DFT results

HSEsol+SOC predicts that the (110) facet of MgTiIrGa [F-43m] (10.9 Å thick film) has a calculated energy band gap of 0.00 eV.

r²SCAN gives Mn3Fe2Ge3 [P63/mcm] an average DOS within approximately ±0.4 eV of the Fermi level of 0.476 states/eV per atom, a spin polarization ratio near the Fermi energy of -33.31 % and a maximum local spin moment of 3.381 μ_B.

r²SCAN predicts that Fe replacing Li (3-fold site) in anticotunnite Li2O (on 1 of 16 sublattice sites) has a length of lattice vector a of 5.111 Å, a b-axis lattice constant of 3.088 Å, a cell length c of 5.948 Å and a ΔV_atom/V_atom of 3.454 %.

PET-OMat-S (machine-learned potential) predicts that Rb5AgAs2 [R-3m] (remark: without LO-TO splitting) has a maximum zone-center phonon frequency (no LO-TO splitting) of 184 cm⁻¹.

MN15-L gives LaAu5 [P6/mmm] an average DOS within approximately ±0.4 eV of the Fermi level of 0.537 states/eV per atom.

r²SCAN+SOC gives Zn replacing Cu in V2PdCu [P4/mmm] (on 1 of 8 sublattice sites) an average DOS within approximately ±0.4 eV of the Fermi level of 0.958 states/eV per atom.

optPBE-vdW predicts that the (11-20) surface of SrCuSb [P63/mmc] (4.5 Å film) has a conduction band minimum below the vacuum level of 3.06 eV.

r²SCAN gives the (010) facet of CuMoO4-III [P-1] (4.8 Å thick film) (remark: not the ground state; doubtful: two programs disagree under PBEsol) a net magnetic moment μ of 0.17 μB per atom.

OFR2 gives the (110) surface of Ga2GeSe [I-42d] (10.1 Å film) an ionization potential of 4.84 eV.

PBEsol predicts that Pb substituting for In (site 1 of 2) in Sc12CuIn3 [P4/mmm] (1 in 6) (remark: doubtful) has an average DOS within approximately ±0.4 eV of the Fermi level of 1.264 states/eV per atom and a net spin magnetization integrated over the cell of 9.472 μ_B.

HSE06 gives Ta replacing Co in L10 CoPt (on 1 of 16 sublattice sites) an average DOS within approximately ±0.4 eV of the Fermi level of 0.313 states/eV per atom, a spin polarization ratio near the Fermi energy of -26.55 %, a net spin magnetization integrated over the cell of 36.58 μ_B and a maximum local spin moment of 2.457 μ_B.

HSE06 gives Ti replacing Hf in AlB2-type HfB2 (on 1 of 8 sublattice sites) an average DOS within approximately ±0.4 eV of the Fermi level of 0.094 states/eV per atom.

HSE06 gives the (101) facet of Y5Sn3 [I4/mcm] (13.5 Å thick film) a work function of 3.35 eV.

WC gives CaInAs [P4/nmm] an average DOS within approximately ±0.2 eV of the Fermi level of 0.306 states/eV per atom.

PBEsol predicts that a film with its surfaces parallel to the (110) planes of RuPt3 (around 10 Å thick, {100} surface in the parent cubic setting) has a work function of 5.57 eV.

optPBE-vdW gives neutral interstitial Bi in LaSnBi2 [P4/mmm] (simulation box of 32 atoms) an average DOS within approximately ±0.4 eV of the Fermi level of 0.541 states/eV per atom.

LDA gives Co2Cu2Al [I4/mmm] (remark: without LO-TO splitting) a maximum zone-center phonon frequency (no LO-TO splitting) of 338 cm⁻¹.

rVV10 predicts that In replacing Mo (site 2 of 2) in ZrMo2ReS8 [Pmm2] (on 1 of 4 sublattice sites) has an average DOS within approximately ±0.4 eV of the Fermi level of 0.466 states/eV per atom.

HSE06 gives Sb replacing Te in ZnGaAlSe3Te [P1] (on 1 of 5 sublattice sites) a substitutional energy of 1.54 eV.

PBEsol gives In replacing Pt in Ba4PtO6 [R-3c] (on 1 of 4 sublattice sites) a substitutional energy of -1.29 eV.

PBEsol predicts that the (110) facet of TaWGe2Si2 [P4/mmm] (4.6 Å thick film) has a surface energy of 2.03 J m⁻².

r²SCAN predicts that Sc3RuGa2AlZn2 [Amm2] has an average volume per atom of 17.4 A^3/atom.

r²SCAN gives the (100) facet of KAuSe [Cmcm] (9.7 Å thick film) a conduction band minimum below the vacuum level of 2.31 eV.

HSE06+D3(BJ) predicts that a neutral Se monovacancy (site 4 of 4) in TaPt3S4Se4 [P3m1] (simulation box of 36 atoms) has an average DOS within approximately ±0.4 eV of the Fermi level of 0.258 states/eV per atom.